Formula; Case; Method; Remark; IE_v [eV]; EA_v [eV]; EA_adiab [eV]; Negative-ion vertical detachment energy [eV]
gaseous RuMe; name: methylruthenium; r²SCAN-D4//ωB97X-D3(BJ); not checked against measurements; 7.51; 0.76; 0.78; 0.76